{"compound": "oxygen on carbon's site in a stack of monoclinic HfO2(001) sandwiched between TaC(001) electrodes", "system": "1.1 Å from the terminating plane of the electrode at interface 1, local bonding 1 Hf + 5 Ta, density per area 7.5×10¹³ cm⁻²", "method": "PBEsol", "remark": "one site in one model; the defect moves or rebonds away from this site; includes another atom's leaving its site", "Bader charge of the O atom [e]": -1.29}
{"compound": "O_i in the W(110)-electrode/amorphous SiO2/W(110)-electrode stack with 1.8 nm⁻² of excess O", "system": "3.6 Å into the electrode, measured from interface 1, 8.8×10¹³/cm²", "method": "HSE06", "remark": "one site in one model", "Bader charge of the O atom [e]": -1.35}
{"compound": "ZnTe", "space_group": "F-43m", "system": "interstitial O", "method": "r2SCAN+rVV10", "Bader charge of the O atom (defect charge 0) [e]": -1.16, "Bader charge of the O atom (defect charge -2) [e]": -1.30}
{"compound": "zinc-blende GaAs", "space_group": "F-43m", "system": "interstitial O", "method": "r2SCAN", "Bader charge of the O atom (defect charge 0) [e]": -1.22, "Bader charge of the O atom (defect charge -2) [e]": -1.33}